alpha-cristobalite SiO2 [P41212] was studied in r²SCAN, where its orientationally averaged effective hole mass (harmonic average) equals 1.865 mₑ.